Compound	Symmetry	System	Theory	Remark	Result
random fcc Ir0.833Ru0.167 alloy with an intrinsic stacking fault on (111)	-	no solute enrichment or depletion	PBEsol on r2SCAN geometries	the same calculation in r2SCAN missed its lab check	areal fault energy 300 mJ/m²
substrate-free Hf0.5Zr0.5O2 film with a thickness of 8 cation layers, cut parallel to the (111) plane of the polar Pca21 crystal	-	polar axis along c, alternating Hf and Zr planes, 4 H2O adsorbed per 45 Å² surface cell on each side	r2SCAN+rVV10	not checked against measurements	fraction of the bulk polar displacement present at the slab centre, along the bulk polar direction 75 %; mid-film cation–anion polar displacement (in-plane magnitude) 0.222 Å; out-of-plane cation displacement relative to the anions at the slab centre (towards the positive face) 0.058 Å
In-Ga-Zn oxide (amorphous, 1:2:1 metal atomic ratio)	-	O atom (bonded to 3 In and 1 Ga; 3.45 Å from the defect) at interstitial H (charge +1; as a hydroxyl; nearest metals Zn at 2.4 Å, Ga at 2.4 Å, In at 2.4 Å, Ga at 2.8 Å and In at 2.8 Å)	r2SCAN	such values missed their lab check; a learned potential made the glass	¹⁷O QCC (C_Q) 1.43 MHz; electric field gradient asymmetry parameter 0.55
hydroxylated α-cristobalite SiO2(101) surface with a single-silanol density of 4.9 OH/nm²	-	etch step (*O)3Si(OH) + HBr(g) → (*O)3SiBr + H2O(g) (HBr replacing OH), 1.63 nm² supercell	r2SCAN+rVV10	not checked against measurements	reactant adsorption energy before reaction (negative means binding) -0.40 eV; energy change of reaction, separated reactants to products after desorption 0.37 eV; lowest reaction energy found among the sites, separated reactants to separated products 0.26 eV; final-state energy before desorption, relative to the separated reactants -0.24 eV; desorption energy of the volatile product 0.61 eV
silicon (100)-(2×1) with a single fluorine on each dimer atom	-	etch step (*Si)2(*SiF)GeF + F2(g) → (*Si)(*SiF)GeF2 + *SiF (F2 breaking the Ge-Si back bond; Ge in place of the reacting Si atom), 1.18 nm² supercell	ωB97M-V//r2SCAN+rVV10	not checked against measurements	reaction energy relative to the separated reactants -6.45 eV
polar orthorhombic (Pca21) HfO2 with Ca on 3.12% of the cation sites and compensating vacancies on 1.56% of the O sites	-	(111) film at 0% biaxial strain, one quasi-random Hf31CaO63 cell	HSE06 on r2SCAN+rVV10 geometries	not checked against measurements	calculated band gap (counting any defect levels) 5.2 eV
clean Cu(111) surface	-	HfCl4 adsorbed on a full inhibitor layer of benzenethiol (bound by PhSH → C6H5S* + ½ H2; 5.4 per nm²), less one molecule per cell,, surface cell area 1.48 nm²	optB88-vdW//r2SCAN+rVV10	not checked against measurements	adsorption energy for molecular (undissociated) adsorption, negative if favourable -0.45 eV
a-InGaZnO4 surface, OH coverage 6.9 nm⁻²	-	etch step *In + *OH + HF(g) + NH3(g) → *In-F + H2O(g) + NH3(g) (HF turning OH into H2O, with NH3 as the proton's relay, with its F going to In), 1.16 nm² supercell	rev-vdW-DF2//r2SCAN+rVV10	not checked against measurements; a barrierless path may exist; a higher saddle may lie on the way; one patch of a glass that a learned potential made; the saddle covers only a later part of the step; the saddle covers only part of the step; the surface is metastable, as it has a lower form	reverse activation energy from the adsorbed products 0.02 eV
β-silicon nitride	-	Bi_Si defect, net magnetization 0 μB (q = -1), 1 μB (q = -2)	DD-r2SCAN	it has rearranged away from the named sites; such values missed their lab check	vertical emission energy for radiative capture of an electron by the defect in charge state -1 0.47 eV; vertical optical ionization energy, electron to the conduction band, initial charge state -2 2.63 eV; vertical emission energy for recombination of a valence band hole with the defect in charge state -2 4.32 eV; vertical optical ionization energy, hole to the valence band, initial charge state -1 6.48 eV
amorphous Al2O3 surface bearing 7.2 OH groups per nm²	-	reaction [C6H13S]* + MoO2Cl2 → Cl* + [C6H13S]MoO2Cl at a full inhibitor layer of hexanethiol (bound by HexSH + OH* → C6H13S* + H2O; 4.5 per nm²), less one molecule per cell,, surface cell area 1.11 nm²	HSE06-D3(BJ)//r2SCAN+rVV10	not checked against measurements; one patch of a glass that a learned potential made; the separated products may be too high; the slab has a lower form	ΔE_r for non-interacting reactants going to non-interacting products 0.41 eV
bare TiN(100)	-	reaction Mo(PhEt)2 → C16H19Mo* + H* (by C-H scission, on the surface's metal atoms; Mo(PhEt)2 = bis(ethylbenzene)molybdenum) at a full inhibitor layer of butylphosphonic acid (bound by BuPO3H2 → PC4H10O3* + ½ H2; 5.6 per nm²), less one molecule per cell,, 1.78 nm² cell, gas at 10 Pa	transition-state theory on rev-vdW-DF2//r2SCAN+rVV10	not checked against measurements; from a constrained structure, not a true saddle; its electronic state is in doubt; with estimated vibrations	Arrhenius E_a of the reaction from the adsorbed state at 250 °C 3.50 eV; log10 of the surface reaction rate constant relative to the adsorbed state, k in s⁻¹, T = 250 °C -20.9
the reaction Al(CH3)3* → Al(CH3)2* + CH3* on Al-terminated θ-CuAl2(001) precovered with 21.9 Cu per nm²	-	1.46 nm² cell	harmonic transition-state theory on rev-vdW-DF2	this method missed its lab check on clean surfaces' barriers; the surface itself rearranges; the layer rearranges into a lower form than its reference; an adsorbed state may be short-lived; the layer has a lower arrangement that the search missed; the barrier may be too high, as the path starts above the reactants' lowest state; counts from the reactant's rearranged layer; the top may be too high, as its layer is in a higher form than the reactant's; the layer is metastable	decadic logarithm of the forward rate coefficient in s⁻¹ at 200 °C 7.2; decadic logarithm of the forward rate coefficient in s⁻¹ at 300 °C 8.2; decadic logarithm of the forward rate coefficient in s⁻¹ at 400 °C 8.9
BaTiO3	P4mm	tetragonal perovskite structure, in tension along [001], other stresses relaxed	r2SCAN	in r2SCAN the structure is unstable, or nearly so, even before it's strained	true tensile stress at 1% strain 0.75 GPa; true tensile stress at 2.5% strain 1.64 GPa; true tensile stress at 5% strain 2.68 GPa; true tensile stress at 7.5% strain 3.26 GPa; true tensile stress at 8.1% strain 3.40 GPa; true tensile stress at 8.8% strain 3.47 GPa
clean Mo(110) surface	-	isopropanol adsorbed, 1.12 nm² supercell, gas pressure 10 Pa	transition-state theory on optB88-vdW//r2SCAN+rVV10	not checked against measurements	base-10 logarithm of the equilibrium fractional coverage of the intact adsorbate at 250 °C, without reactions -2.8
Al3Hf	I4/mmm	Al on Hf's site, D022 structure	r2SCAN + dilute-defect thermodynamics	not checked against measurements	apparent activation energy of defect formation at 300 °C in the perfectly stoichiometric compound 2.32 eV; effective defect formation energy E_f,eff from the local Arrhenius slope of concentration at 300 °C, off-stoichiometric with 0.2 at.% excess Al 0.00 eV; effective defect formation energy E_f,eff from the local Arrhenius slope of concentration at 300 °C, off-stoichiometric with 0.2 at.% excess Hf 3.28 eV
bare RuAl(110)	-	surface Ru atom (bonded to H, 6 Al and 4 Ru; level with the adsorbate-free surface's top heavy atom; one of 2 alike) beside reacted H2S (split into S (on Al and Ru) and 2 × H (on Ru)), coverage 1.00 per nm²	r2SCAN ΔSCF on r2SCAN+rVV10 geometries	its lab check passed, but had no case like this; other products may be lower	Ru 3d5/2 binding energy shift relative to the substrate peak -0.02 eV; Ru 3d5/2 BE shift from the substrate line (initial-state part only) 0.09 eV; final-state (screening) contribution to the Ru 3d5/2 binding energy shift from the substrate line -0.11 eV